Task: estimate the r²SCAN result for OZn (space group P6_3mc, No. 186) (at 300 kelvin).
Answer: force from third-order IFCs as % of that from second-order IFCs at classical thermal displacements 22, percentage of the inverse lifetime of heat-carrying phonons due to four-phonon collisions 13 and percentage of κ_lat carried by phonon coherences 1

Task: estimate the r²SCAN+rVV10 result for BaCaTe4 (space group P4/nbm) (at 300 K).
Answer: force from third-order IFCs as % of that from second-order IFCs at classical thermal displacements 23, percentage of the inverse lifetime of heat-carrying phonons due to four-phonon collisions 8 and percentage of κ_lat carried by phonon coherences 8

Q: What does r²SCAN+U give for F2FeO4PSr (space group P2_1/c, No. 14) (at 300 kelvin)?
A: The force from third-order IFCs as % of that from second-order IFCs at classical thermal displacements is 14, the percentage of the inverse lifetime of heat-carrying phonons due to four-phonon collisions is 20 and the percentage of κ_lat carried by phonon coherences is 36.

Task: estimate the r²SCAN+rVV10 result for In5As3Se3 (space group Pmm2) (at 300 K).
Answer: force from third-order IFCs as % of that from second-order IFCs at classical thermal displacements 19, percentage of the inverse lifetime of heat-carrying phonons due to four-phonon collisions 35 and percentage of κ_lat carried by phonon coherences 3

Q: What does r²SCAN give for AlIO6Sr (space group P-31c, No. 163) (at 300 kelvin)?
A: The force from third-order IFCs as % of that from second-order IFCs at classical thermal displacements is 12, the percentage of the inverse lifetime of heat-carrying phonons due to four-phonon collisions is 4 and the percentage of κ_lat carried by phonon coherences is 3.

Q: What does r²SCAN+rVV10 give for PPdS (space group Pbcn, No. 60) (at 300 kelvin)?
A: The force from third-order IFCs as % of that from second-order IFCs at classical thermal displacements is 14, the percentage of the inverse lifetime of heat-carrying phonons due to four-phonon collisions is 6 and the percentage of κ_lat carried by phonon coherences is 0.00.

Task: estimate the r²SCAN result for Lu6O12Ru (space group R-3, No. 148) (at 600 kelvin).
Answer: force from third-order IFCs as % of that from second-order IFCs at classical thermal displacements 23, percentage of the inverse lifetime of heat-carrying phonons due to four-phonon collisions 22 and percentage of κ_lat carried by phonon coherences 33

Task: estimate the r²SCAN result for BrNaO3 (space group P2_13, No. 198) (at 300 kelvin).
Answer: force from third-order IFCs as % of that from second-order IFCs at classical thermal displacements 18, percentage of the inverse lifetime of heat-carrying phonons due to four-phonon collisions 13 and percentage of κ_lat carried by phonon coherences 22

Q: What does r²SCAN+rVV10 give for Ba4SiP4 (space group P-43n) (at 300 K)?
A: The force from third-order IFCs as % of that from second-order IFCs at classical thermal displacements is 20, the percentage of the inverse lifetime of heat-carrying phonons due to four-phonon collisions is 5 and the percentage of κ_lat carried by phonon coherences is 13.

Q: What does r²SCAN+rVV10 give for MgAl2Se4 (space group I-42m) (at 300 K)?
A: The force from third-order IFCs as % of that from second-order IFCs at classical thermal displacements is 18, the percentage of the inverse lifetime of heat-carrying phonons due to four-phonon collisions is 8 and the percentage of κ_lat carried by phonon coherences is 1.

Task: estimate the r²SCAN+rVV10 result for InSe3 (space group P1, No. 1) (at 300 kelvin).
Answer: force from third-order IFCs as % of that from second-order IFCs at classical thermal displacements 20, percentage of the inverse lifetime of heat-carrying phonons due to four-phonon collisions 8 and percentage of κ_lat carried by phonon coherences 4

Task: estimate the r²SCAN+rVV10 result for MnAl2Te4 (space group I-4) (at 300 K).
Answer: force from third-order IFCs as % of that from second-order IFCs at classical thermal displacements 19, percentage of the inverse lifetime of heat-carrying phonons due to four-phonon collisions 10 and percentage of κ_lat carried by phonon coherences 1

Task: estimate the r²SCAN+U result for In2O6ScV (space group R3, No. 146) (at 300 kelvin).
Answer: force from third-order IFCs as % of that from second-order IFCs at classical thermal displacements 16, percentage of the inverse lifetime of heat-carrying phonons due to four-phonon collisions 3 and percentage of κ_lat carried by phonon coherences 8

Task: estimate the r²SCAN result for CoCuS4Sn (space group Imma, No. 74) (at 600 kelvin).
Answer: force from third-order IFCs as % of that from second-order IFCs at classical thermal displacements 22, percentage of the inverse lifetime of heat-carrying phonons due to four-phonon collisions 12 and percentage of κ_lat carried by phonon coherences 7

Q: What does r²SCAN+rVV10 give for As2CaSr (space group P-62m, No. 189) (at 300 kelvin)?
A: The force from third-order IFCs as % of that from second-order IFCs at classical thermal displacements is 21, the percentage of the inverse lifetime of heat-carrying phonons due to four-phonon collisions is 4 and the percentage of κ_lat carried by phonon coherences is 4.

Task: estimate the r²SCAN+U result for FeNdO3 perovskite (at 600 kelvin).
Answer: force from third-order IFCs as % of that from second-order IFCs at classical thermal displacements 20, percentage of the inverse lifetime of heat-carrying phonons due to four-phonon collisions 11 and percentage of κ_lat carried by phonon coherences 20